Compound  Space group  Case  Method  Remark  Result
amorphous Si3N4 surface with 4.3 NH2 nm⁻² and 4.3 NH nm⁻²  -  reaction toluidine → C7H8N* + H* (by N-H scission, opening one of the surface's Si-N bonds; toluidine = p-toluidine), 1.16 nm² cell, gas at 10 Pa  transition-state theory on optB88-vdW//r2SCAN+rVV10  r2SCAN+rVV10 missed its lab check on sticking probabilities; its edge-sharing tetrahedra may be unusually reactive; one patch of a glass that a learned potential made; the slab has a lower form  log10 of net reaction events per site per second at 150 °C, disregarding competing reactions -9.4; log10 of net reaction events per site per second at 250 °C, disregarding competing reactions -8.0; log10 of net reaction events per site per second at 350 °C, disregarding competing reactions -7.0; log10 of net reaction events per site per second at 450 °C, disregarding competing reactions -6.4
*MoO2F → *MoO2 + *F over Mo(321)  -  -  optB88-vdW//rev-vdW-DF2  this method puts whole depositions too far uphill  surface reaction energy ΔE, each adsorbate in its own cell -0.98 eV
hexagonal Co  No. 194  Fe substituting for Co at an ⟨a⟩-type edge dislocation on the prismatic plane, Burgers vector 1/3⟨11-20⟩, line along [0001], glide plane (1-100), one defect per 8.2 Å of line  r2SCAN on RPBE geometries  this method missed its lab check in other metals; this method wrongly puts fcc cobalt below hcp  dislocation binding energy E_b (E_b > 0 means attraction) 0.53 eV
α-cristobalite SiO2(101) surface with 4.9 single silanol groups per nm²  -  C atom (in a molecule with no bond to the surface; bonded to 3 H and Si; one of 3 alike) of intact adsorbed SiMe3(NEt2), coverage 0.61 per nm²  PBEsol ΔSCF on r2SCAN+rVV10 geometries  not checked against measurements  core-level C 1s binding-energy shift (relative to C bonded to 3 H and Si in gaseous SiMe3(NEt2)) -0.13 eV
the reaction CH3C(CH3)N* → CH3C(CH2)N* + H* on Si-terminated CoSi2(111)  -  -  rev-vdW-DF2  -  stretched C-H bond length in the TS geometry (bond breaking) 1.62 Å; transition-state imaginary-mode wavenumber with immobile slab atoms, sign dropped 1217 cm⁻¹; net charge on the adsorbate at the saddle point (Bader partitioning) -1.05 e; zero-point energy correction to the forward activation energy -0.18 eV
Er-doped polar orthorhombic ZrO2 (Pca2₁) with Er on 6.25% of cation sites and charge-compensating vacancies on 1.56% of O sites  -  (111) film at 0% biaxial strain, one quasi-random Zr30Er2O63 cell, single domain, axis 1 the long one and 3 along the polarization as counted from fluorite  PBEsol  not checked against measurements  piezoelectric stress constant e33 -1.30 C/m²; piezoelectric stress constant e31 -1.11 C/m²; piezoelectric stress constant e32 -1.61 C/m²; piezoelectric stress constant e15 -0.17 C/m²; piezoelectric stress constant e24 0.77 C/m²
pristine iridium (111) substrate  -  Zn atom (in C2H5Zn; bonded to C, and to 3 Ir of the surface) of reacted ZnEt2 (split into C2H5Zn (on Ir) and C2H5 (on Ir)), coverage 0.98 per nm²  RPBE ΔSCF on r2SCAN+rVV10 geometries  not checked against measurements; other products may be lower  core-level Zn 2p3/2 binding-energy shift (relative to Zn bonded to 2 C in gaseous ZnEt2, after adding the adsorbate-free surface's work function) -2.14 eV
trigonal Te  P3121  As on Te's site, with the pure elements as reservoirs  HSE06  an unsure finite-size correction; not checked against measurements  defect formation energy with E_F halfway between the VBM and CBM 0.33 eV; equilibrium charge state for a mid-gap Fermi level -1 e; E_form at the VBM (q = -1) 0.69 eV
hcp Ru(0001) / about 10 Å of melt-quenched Ta / hcp Ru(0001) junction  -  the lowest in energy of 3 small samples, listed from the bottom up, close-packed rows parallel  PBEsol  the same calculation in r2SCAN missed its lab check; a learned potential made the glass  unrelaxed work of separation at the weakest rigid cut 5.57 J/m^2; rigid work of separation (between the lower Ru and the Ta) 5.90 J/m²; rigid work of separation (between the Ta and the upper Ru) 5.86 J/m²
SrTiO3–CaZrO3 perovskite superlattice with (111) orientation  -  1 and 1 cation planes in turn, stress-free, space group Pc, pseudocubic axes a ≤ b ≤ c  PBEsol on r2SCAN+rVV10 geometries  this method missed its lab check  electronic dielectric constant along a 5.36; ion-clamped dielectric constant along b 5.38; clamped-ion dielectric constant in the c direction 5.38
gaseous P(SiH3)  -  name: (silyl)phosphorus  ωB97X-D3(BJ)  -  R_P–Si 2.236 Å
methyl-terminated OSG (SiCOH) with Me/Si ≈ 0.33 (Si30C10O55H30 cell)  -  one Cl2 molecule, at one cell's lowest site, centred 2.81 Å from the nearest atom of the undisturbed glass, closest contact Cl to H 2.78 Å  rev-vdW-DF2 on r2SCAN+rVV10 geometries  not checked against measurements; the glass is a bond-switching model  solution energy (relative to the free gas, negative if bound) -0.58 eV
amorphous 5:1:3 indium-gallium-zinc oxide  -  Ga atom (bonded to 4 O; 3.69 Å from the defect) at interstitial H (charge +1; as a hydroxyl; nearest metals In at 2.6 Å, Zn at 2.6 Å, In at 2.6 Å, In at 2.6 Å and In at 2.7 Å)  LAK on r2SCAN geometries  such values missed their lab check; a learned potential made the glass  C_Q (e²qQ/h) of ⁷¹Ga -14.9 MHz
amorphous InGaZnO4  -  O atom (bonded to 2 In and 1 Ga; 3.34 Å from the defect) at an O vacancy holding one H (charge -1; as H on metal; the missing O was bonded to 3 In and 1 Ga; nearest metals Ga at 1.5 Å, Zn at 1.9 Å, Ga at 2.2 Å, Zn at 3.2 Å and Ga at 3.3 Å)  HSE06 on r2SCAN geometries  such values missed their lab check; a learned potential made the glass; metals trap two of the electrons, and in HSE06 such forms are almost never as stable as charge +1  oxygen-17 quadrupolar coupling C_Q 5.62 MHz
the reaction Rh(cod)(Cp)* → Rh(cyclo[CH2CH2CHCHCH2CHCHCH])(Cp)* + H* on Rh(111) precovered with 10.2 H per nm²  -  1.57 nm² cell, cod: 1,5-cyclooctadiene  rev-vdW-DF2  this method missed its lab check on clean surfaces' barriers; any barrier to entering the layer is left out  transition-state energy referenced to the vapor-phase reactant -0.57 eV
h-BN on monolayer WSe2  -  W atom (bonded to 6 Se at 2.52 Å; 3.2 Å into the monolayer WSe2 from the interface) in a stack  HSE06 on HSE06+D3(BJ) geometries  one small model of the interface  IAO partial charge on W in the ground state 0.32 e
substitutional Sn on an In site with added H near the amorphous HfO2/amorphous In3GaZn2O8 interface  -  1.5 Å into the amorphous In3GaZn2O8 from interface 1  HISS  one site in one model; the same calculation in HSE06 missed its lab check  Fermi level above the amorphous In3GaZn2O8 VBM at which charge states +2 and 0 have equal formation energy 3.02 eV
amorphous 1:3:6 indium-gallium-zinc oxide  -  O atom (bonded to 1 Ga and 3 Zn; 3.68 Å from the defect) at an O vacancy (charge 0; the missing O was bonded to 1 Ga and 2 Zn; nearest metals Zn at 1.6 Å, Ga at 1.6 Å, Zn at 2.2 Å, Zn at 2.6 Å and Ga at 3.3 Å)  LAK on r2SCAN geometries  such values missed their lab check; a learned potential made the glass; the sign means little, as η is near 1  oxygen-17 quadrupolar coupling C_Q 1.70 MHz
orthorhombic platinum silicide (PtSi)  No. 62  unsupported Ø 0.46 nm nanowire with [010] axial orientation, made, 4 atoms per repeat, as Pt2Si2, 300 K, current along the wire  PBEsol + non-self-consistent spin-orbit coupling on rescaled r2SCAN geometries  not checked against measurements; the relaxation wasn't fully converged; functionals differ widely on its moments; its moments gain little, and may vanish with more k-points  ballistic conductance at E − E_F = -0.2 eV 3.27 G₀; ballistic conductance at E − E_F = -0.1 eV 3.98 G₀; ballistic conductance at E − E_F = +0.1 eV 4.91 G₀; ballistic conductance at E − E_F = +0.2 eV 4.40 G₀
zinc blende AlN with Zn on 25% of the cation sites and Zr on 25% of the cation sites  -  stress-free, one quasi-random Al24Zn12Zr12N48 cell  LDA  not checked against measurements  a 4.531 Å
m-HfO2  -  interstitial lithium atom, charge +1, no free-carrier scattering, averaged over directions  r2SCAN + T-matrix and Boltzmann transport  this method missed its lab check on dopants that give free carriers; the defect's scattering is probably a little low; the host's anharmonic force constants fit less well than usual  phonon thermal conductivity at 300 K and a defect density of 1 × 10¹⁷ cm⁻³ 13.0 W/m-K; lattice thermal conductivity at 300 K for a defect concentration of 1 × 10¹⁸ cm⁻³ 13.0 W/m-K; 300 K lattice thermal conductivity at a defect density of 1E19 cm-3 12.9 W/m-K; κ_ph (T = 300 K, N_def = 1 × 10²⁰ cm⁻³) 11.9 W/m-K; lattice thermal conductivity κ_L (300 K, 1e21 defects/cm³) 8.23 W/m-K
gas-phase dissociative electron attachment e⁻ + AlHPh → AlH⁻ + Ph  -  -  B2GP-PLYP-D3(BJ)//ωB97X-D3(BJ)  not checked against measurements  thermochemical threshold at 0 K 2.39 eV
gas-phase dissociative ionization e⁻ + AlF3(py) → AlF3 + pyridine⁺ + 2 e⁻  -  py: pyridine  PBE0-D3(BJ)//ωB97X-D3(BJ)  not checked against measurements  thermochemical threshold at 0 K 10.80 eV
amorphous HfF4  -  reaction Hf* + 4 F* + 2 Zn(C2H5)2(g) → Hf vacancy + HfF2(C2H5)2(g) + 2 ZnF(C2H5)(g) at a top Hf atom (originally bonded to 6 F), 1.39 nm² cell  rev-vdW-DF2//r2SCAN+rVV10  r2SCAN+rVV10 missed its lab check on which materials etch; one site of one small amorphous model  ΔE_overall per atom removed 4.41 eV
cubic Si  No. 227  (110) cleavage with Ge replacing Si atoms at the fracture plane, 1.19 Ge per nm² or 1 per 4 primitive cells of the plane, neutral cell, cut between atomic planes 1.92 Å apart  r2SCAN+rVV10 on r2SCAN geometries  not checked against measurements  change in unrelaxed cleavage energy per Ge atom with respect to the pristine crystal -0.21 eV; peak cohesive stress in unrelaxed cleavage, approximated by the stress at r2SCAN's peak-stress opening 25.9 GPa; relative change in maximum cleavage stress with respect to the pristine crystal, estimated at the separation where the r²SCAN traction peaks -0.6 %
Si0.5Ge0.5(100)-(2×1) with Cl-capped dimers (one Cl per dimer atom) and adsorbed SiCl4  -  coverage 0.82 per nm², intact  RPA+rSE@PBEsol//r2SCAN+rVV10  not checked against measurements; one random arrangement of the alloy  binding energy to the surface (negative if bound) -0.29 eV
amorphous In-Ga-Zn oxide (In:Ga:Zn = 3:1:2)  -  O atom (bonded to 2 In and 2 Zn; 3.32 Å from the defect) at an O vacancy holding one H (charge +1; as H on metal; the missing O was bonded to 3 In and 1 Ga; nearest metals In at 2.0 Å, In at 2.2 Å, In at 2.3 Å, Ga at 2.8 Å and Zn at 3.2 Å)  r2SCAN  not checked against measurements; a learned potential made the glass; without the cell's charged background, about 0.2 eV higher per unit of positive charge; with the core hole its sign may differ  initial-state O 1s core-level shift (CLS) from the mean O binding energy in the defect-free film 0.00 eV; O 1s BE shift (initial state only, same atom, defective minus pristine) 0.05 eV
monoclinic ordered In0.125Al0.875N  No. 8  calcium dopant on an aluminum site, an ordered alloy, on the 2a site with 4 N neighbours at a mean 1.91 Å, with chemical potentials relative to the elements of -2.43 eV for Ca and -3.06 eV for Al  r2SCAN with HSE06 band edges  not converged with the cell's size; not checked against measurements  E_form at the VBM (q = -1) 4.43 eV; defect formation energy with E_F halfway between the VBM and CBM 2.16 eV
monoclinic HfO2, space group P21/c, doped with neodymium (12.5% of cation sites) and containing 3.12% compensating oxygen vacancies  -  stress-free, one quasi-random Hf28Nd4O62 cell  HSE06  not checked against measurements; 4f levels left out  computed bandgap (counting any defect levels) 5.35 eV
Ru(0001) with adsorbed cyclo-CH2CH2CH2CH2CH2  -  -  detailed balance with unit sticking on optB88-vdW//rev-vdW-DF2  the same calculation in rev-vdW-DF2 missed its lab check on binding energies  log10(k_d/s⁻¹) for desorption at 200 °C 8.8; log10(k_d/s⁻¹) for desorption at 300 °C 10.0; log10(k_d/s⁻¹) for desorption at 400 °C 10.9
two H trapped at one O vacancy in amorphous In–Zn–O with an In:Zn cation ratio of 5:1  -  7 sampled sites that can trap electrons, Fermi level at the conduction band minimum  DD-PBE0  a learned potential made the glass; not checked against measurements  percentage of sites with q = +2 as the lowest-energy charge state 100 %
gaseous Mo(NtBu)Cl⁺  -  triplet, cation of: (tert-butylimido)chloromolybdenum  PBE0-D3(BJ)//ωB97X-D3(BJ)  the singlet is spin-contaminated, so the true gap is probably about twice this  ΔE_elec(singlet − triplet) 0.37 eV